- trigonal MgB2C2 [P-31m]: GGA-PBEsol net magnetization 0.00 μB/atom
- Cs3K2Sr2Ta2O8F3 [P21/c]: PBE0 net magnetization 0.00 μB/atom
- La4Ga4H [Cm]: r²SCAN net magnetization 0.00 μB/atom
- hexagonal MgHg2 [P63/mmc]: r2SCAN+rVV10 net magnetization 0.00 μB/atom
- monoclinic Y2NiCrO6 [P21/c]: r2SCAN+U net magnetization 0.00 μB/atom
- La5Ge3 [P63/mcm]: r²SCAN (remark: the magnetic order is undecided) net magnetization 0.17 μB/atom
- orthorhombic KBaVO4 [Pnma]: r²SCAN net magnetization 0.00 μB/atom
- orthorhombic GeRuO4 [Cmmm]: r²SCAN net magnetization 0.00 μB/atom